First-principles data

CuYGe (copper yttrium germanide) (space group P6$_3$mc, No. 186), on the lattice of CuYSn by OFR2 -> theoretical band gap 0.00 eV